Calculated properties

## reaction Si2H6* → 2 SiH3* on Ni-terminated δ-Ni2Si(100) (axes b < a < c) precovered with 5.7 CO per nm², supercell area of 1.05 nm²
rev-vdW-DF2 results
remark: the layer rearranges into a higher form than its reference, and a lower one may exist
dTS(Si–Si) of the breaking bond: 3.24 Å
magnitude of the TS imaginary frequency with the slab atoms held fixed: 348 cm-1
net Bader charge of the adsorbate at the transition state: 0.33 e
ZPE correction to Ea,fwd: -0.03 eV

## reaction Si2H6* → 2 SiH3* on Co/Si-terminated CoSi(100) precovered with 1.3 iPr-amd per nm², 1.56 nm² cell, iPr-amd: N,N'-diisopropylacetamidinate
rev-vdW-DF2 results
remark: the barrier may be too high, as the path starts above the reactants' lowest state
dTS(Si–Si) of the breaking bond: 3.39 Å
magnitude of the TS imaginary frequency with the slab atoms held fixed: 222 cm-1
net Bader charge of the adsorbate at the transition state: -0.01 e
ZPE correction to Ea,fwd: -0.01 eV